BaNi2P4 (Immm), r2SCAN structure, axes a < b < c by r2SCAN+SOC -> areal ballistic conductance for transport normal to the (111) plane 0.338 ×10¹⁵ S/m²
O vacancy near the interface of monoclinic-phase HfO2(001) on an amorphous SiO2 layer, 0.6 Å deep in the a-SiO2 layer measured from interface 1, bonded to 1 Hf and 1 Si by HISS (remark: one site in one model; a metastable level in HSE06; the same calculation in HSE06 missed its lab check) -> thermodynamic transition level ε(+2/+1) referenced to the valence band maximum of monoclinic HfO2 5.56 eV, thermodynamic transition level ε(+1/0) referenced to the valence band maximum of monoclinic HfO2 4.01 eV
a single Ir adatom at an A step (with a square microfacet), with Si in every second site of its edge, of Ir(111) by transition-state theory on PBEsol with r2SCAN+rVV10's prefactor (remark: the same calculation in r2SCAN+rVV10 missed its lab check on barriers; the added element's arrangement is assumed; the prefactor is assumed, and may be tenfold off) -> rate constant k(25 °C) per path for descent of the step by hopping 2.8e+09 s⁻¹, rate constant k(100 °C) per path for descent of the step by hopping 1.1e+10 s⁻¹, rate constant k(250 °C) per path for descent of the step by hopping 5.7e+10 s⁻¹, rate constant k(400 °C) per path for descent of the step by hopping 1.4e+11 s⁻¹
clean Si(001)-(2×1) with its surface layer replaced by Ge, reaction As2(g) → As2* (adsorption of a growth species), surface cell area 2.36 nm² by HSE06-D3(BJ)//r2SCAN+rVV10 (remark: not checked against measurements) -> adsorption energy E_ads (negative if bound) -3.15 eV
BF3 on O-precovered Mo(110) (half monolayer, threefold hollows, 2×1 periodicity), adsorbed as the whole molecule, 0.89 per square nanometre by rev-vdW-DF2 (remark: not checked against measurements) -> ΔE_ads (negative means binding) -0.63 eV
bare Ru(0001), reaction CHO2* → H* + CO2 at a full inhibitor layer of HCOOH (bound by HCOOH → CHO2* + ½ H2; 7.6 per nm²), 1.57 nm² cell by RPBE//r2SCAN+rVV10 (remark: r2SCAN+rVV10 missed its lab check on layers' densities and losses) -> reaction energy to the adsorbed products 1.10 eV, reaction energy with products at infinite separation -0.35 eV, E_des of the gaseous product -1.44 eV
cubic silicon (Fd-3m), bismuth at a substitutional silicon site at the extrinsic stacking fault on the (111) plane, defect charge 0, associated charge carrier included, high-doping limit by r2SCAN (VASP) -> relaxation volume at a bulk-like site far from the fault plane 13.4 Å3
amorphous InGaZnO4 generated with a cooling rate of 3 K/ps, In atom (bonded to 6 O at 2.11 to 2.39 Å), defect-free, melt-quenched sample 7 by r2SCAN with semicore states (remark: such values missed their lab check, which had only other elements; a learned potential made the glass) -> ¹¹⁵In quadrupole coupling C_Q (eQV_zz/h) 263 MHz
free-standing (10-11) film of 4 cation layers cut from hexagonal (P-3m1) La2O3, pristine surface, indexed using lattice parameters 3.9, 3.9 and 6.1 Å by HSE06 on r2SCAN+rVV10 geometries (remark: this method missed its lab check; the k-mesh can miss a band edge) -> ionisation energy I from bulk Ev (mean of top and bottom faces) 2.62 eV
amorphous indium gallium oxide with an atomic In:Ga ratio of 1:5, In atom (neighbours O at 2.09, 2.12, 2.17, 2.22, 2.24 and 2.32 Å; nearest metal Ga at 3.21 Å; 3.74 Å from the defect) at an O vacancy holding one H (charge 0; as H on metal; the missing O was bonded to 1 In and 2 Ga; nearest metals In at 1.9 Å, Ga at 2.0 Å, Ga at 2.3 Å, Ga at 3.2 Å and Ga at 3.6 Å) by LAK on r2SCAN geometries (remark: a learned potential made the glass; this form is never the stable one in HSE06) -> s-orbital spin population in the atom's PAW sphere -0.001 electrons, p contribution to the atom's net spin in its projector augmented-wave (PAW) sphere -0.001 electrons, on-site d spin population (PAW sphere) 0.000 electrons
AlN(0001) face with θ_NH2 = 3/4 and θ_NH3 = 1/4 on the topmost Al sites, etch step *Al + *NH2 + HF(g) → *Al-F + NH3(g) (HF turning NH2 into NH3), 1.00 nm² supercell by RPBE//r2SCAN+rVV10 (remark: not checked against measurements; the polar slab has an unscreened field) -> energy of reaction for infinitely separated reactants and products -1.89 eV, reaction energy ΔE at the most favourable site found (isolated reactants to isolated products) -1.95 eV, final-state energy relative to the separated reactants (products still adsorbed) 0.40 eV
an interstitial O2 molecule in amorphous In-Ga-Zn oxide (In:Ga:Zn = 5:1:6), at a site beside a void where it rests at charge 0 as a triplet O2 molecule, with O bonded to Zn at 2.33 Å, and O bonded to In at 2.56 Å by HISS (remark: a learned potential made the glass; not checked against measurements, and a related check on crystals missed; one site in one model) -> (0/2-) thermodynamic transition level below the conduction band edge 1.02 eV
electron-induced heterolytic dissociation InCl2(PH3) → InCl2⁻ + PH3⁺ in the gas phase by PBE0-D3(BJ)//ωB97X-D3(BJ) (remark: not checked against measurements) -> thermodynamic energy threshold E_thr at 0 K 6.99 eV
gaseous PHCl, name: chlorohydridophosphorus by ωB97M-V//ωB97X-D3(BJ) -> ΔE for cation relaxation from the neutral equilibrium structure -0.14 eV, energy change on structural relaxation of the anion after vertical electron attachment -0.15 eV
orthorhombic LuPtGe (Pnma), crystal structure from r2SCAN, cell edges b, a, c in order of increasing length by PBEsol -> product of bulk resistivity and electron mean free path for current along a, with constant mean free path 19.8 ×10⁻¹⁶ Ω m², ρ₀λ product along b (constant mean free path approximation) 11.9 ×10⁻¹⁶ Ω m², (ρ₀λ)_c, constant mean free path 24.8 ×10⁻¹⁶ Ω m², ρ×λ figure of merit (constant mean free path, from the isotropic average of the conductivity tensor) 17.2 ×10⁻¹⁶ Ω m²
amorphous 3:2:1 indium-gallium-zinc oxide, In atom (bonded to 6 O; 2.76 Å from the defect) at interstitial H (charge +1; as a hydroxyl; nearest metals Ga at 2.4 Å, Ga at 2.7 Å, In at 2.8 Å, Ga at 3.1 Å and Ga at 3.4 Å) by HSE06 on r2SCAN geometries (remark: such values missed their lab check, which had only other elements; a learned potential made the glass; the sign means little, as η is near 1) -> ¹¹⁵In quadrupole coupling C_Q (eQV_zz/h) -131 MHz
monoclinic hafnium oxide (P21/c), molybdenum interstitial (Mo_i), total magnetic moment 1 μB for q = +3 and 2 μB for q = +2, metastable configuration at q = +2 by r2SCAN + one-dimensional multiphonon theory with HSE06 coupling (remark: a lower electronic state was found; other routes probably dominate; such values missed their lab check badly, and real capture can be far faster) -> electron capture cross-section σn at 300 K via direct multiphonon emission, defect charge q = +3 before capture 7.6e-16 cm²
the gas-phase reaction BiI3 → BiI2 + I by a collision-limit estimate on CCSD(T)//PBE0-D3(BJ) (remark: not checked against measurements) -> maximum possible log10 k∞ at 200 °C, k∞ in s⁻¹ -2.9, maximum possible log10 k∞ at 300 °C, k∞ in s⁻¹ 0.6, maximum possible log10 k∞ at 400 °C, k∞ in s⁻¹ 3.1
reactant complex of the gas-phase oxidative addition Ir(C2H4)Cp + H2O → IrH(C2H4)Cp(OH), spin multiplicity 1 by r2SCAN-D4//ωB97X-D3(BJ) (remark: not checked against measurements) -> ΔH(298 K) relative to separated reactants -60.6 kJ/mol
wurtzite Ga0.75Sc0.25N doped with 8.33% La on the cation sites, zero stress, one Ga32Sc12La4N48 SQS supercell, best unconstrained minimum-energy path found for switching 48 f.u. by PBEsol (remark: not checked against measurements) -> polarisation switching barrier 68.2 meV per formula unit
cubic yttrium oxide, molybdenum interstitial (Mo_i), growth conditions chosen to minimise the dopant's formation energy, Mo chemical potential 0 eV referenced to the element by r2SCAN with HSE06 band edges (remark: a lower state may be missing; an unsure finite-size correction; not checked against measurements) -> formation energy E_f of the defect with charge +6 for a Fermi level at the top of the valence band -8.68 eV, formation energy E_f of the defect with charge +5 for a Fermi level at the top of the valence band -7.77 eV, formation energy E_f of the defect with charge +4 for a Fermi level at the top of the valence band -6.46 eV, formation energy E_f of the defect with charge +3 for a Fermi level at the top of the valence band -5.07 eV, formation energy with the Fermi level at midgap 3.42 eV
F on O's site in a stack of monoclinic ZrO2(010) between TiN(001) electrodes with 5.5 more O per nm², 10.0 Å from the electrode's outer plane at interface 1, in the monoclinic ZrO2, at a site bonded to 3 Zr, 9.2×10¹³ per cm² by HSE06 (remark: one site in one model) -> charge state at the electrode Fermi level 1 e, change in the electrode's Bader electron count caused by the defect 0.38, d_min of the F atom (bond to Zr) 2.18 Å, Q_Bader(F) -0.82 e
Cu2O(100) with 5.6 bridging OH per nm² (a model of copper's native oxide), reaction O-H* + MoO2Br2 → O-MoOBr2(OH)*, 1.43 nm² cell, gas at 10 Pa by transition-state theory on r2SCAN+rVV10 (remark: this method missed its lab check on sticking probabilities; an electron probably moves on adsorption; with estimated vibrations) -> log10 of the frequency factor for reaction of the adsorbed molecule in s⁻¹ at 250 °C 12.8, lg(k/s⁻¹) for the reaction starting from the adsorbed state, 250 °C 2.2
clean TiN(100), N atom (bonded to H, C and N) of intact adsorbed benzotriazole, at a coverage of 0.86/nm² by RPBE ΔSCF on r2SCAN+rVV10 geometries (remark: not checked against measurements) -> core-level N 1s binding-energy shift (relative to N bonded to H, C and N in gaseous benzotriazole, after adding the adsorbate-free surface's work function) -3.02 eV